| Formula | Space group | System | Theory | Result |
|---|---|---|---|---|
| Ba4ZnAg2Al | C2 | - | optPBE-vdW | computed bandgap energy 0.00 eV |
| SrCu2GeSe4 | P3_221 | - | MACE-MPA-0+D3(BJ) (machine-learned potential) | enthalpy of formation -0.69 eV/atom |
| Ge2Bi2S5 | - | sheet, on the lattice of Ge2Bi2Se5 | DFT-HSE06 | computed bandgap energy 0.84 eV |
| DyInSe2 | R-3m | - | DFT-PBEsol | enthalpy of formation -1.25 eV/atom |